Task: estimate the HSE06 ΔSCF on r2SCAN+rVV10 geometries result for a C atom (in a molecule with no bond to the surface; bonded to 3 H and C; one of 4 alike) of intact adsorbed SiH2(NEt2)2 on (101) surface of α-cristobalite SiO2 with a single-silanol density of 4.9 nm⁻² (at a coverage of 0.61/nm²) (remark: its lab check passed, but had no case like this).
Answer: core-level C 1s binding energy (from the vacuum level of the adsorbate-free surface, calibrated to one measured line) 290.59 eV

Q: What does r2SCAN ΔSCF on r2SCAN+rVV10 geometries give for a C atom (bonded to H, O and 2 C) of intact adsorbed iPrOH on Ru(0001)-p(2×2)-O (θ = 1/4, hcp sites) (at a coverage of 0.99/nm²)?
A: The core-level C 1s binding energy (from the Fermi level, calibrated to one measured line) is 286.44 eV.

Task: estimate the HSE06 ΔSCF on r2SCAN+rVV10 geometries result for a C atom (in C2H3O; bonded to 3 H and C) of reacted acetic acid (split into C2H3O (on Hf and O) and OH (on Hf)) on pristine (001) facet of m-HfO2 (at a coverage of 0.95/nm²) (remark: its lab check passed, but had no case like this; the surface is metastable, as it has a lower form; other products may be lower).
Answer: core-level C 1s binding energy (from the vacuum level of the adsorbate-free surface, calibrated to one measured line) 291.18 eV

Q: What does PBEsol ΔSCF on r2SCAN+rVV10 geometries give for a C atom (bonded to 3 H and N; one of 4 alike) of intact adsorbed SiMe2(NMe2)2 on bare Ir(111) (coverage 0.98 per nm²) (remark: its lab check passed, but had no case like this)?
A: The core-level C 1s binding energy (from the Fermi level, calibrated to one measured line) is 285.43 eV.

Q: What does RPBE ΔSCF on r2SCAN+rVV10 geometries give for a C atom (in C3H7Si; bonded to 2 H and 2 C) of reacted Si(nPr)Cl3 (split into C3H7Si (on Mo) and 3 × Cl (on Mo)) on adsorbate-free Mo (110) facet (at a coverage of 0.89/nm²) (remark: its lab check passed, but had no case like this; other products may be lower; a charge-transfer final state, so the main line may lie higher)?
A: The core-level C 1s binding energy (from the Fermi level, calibrated to one measured line) is 284.76 eV.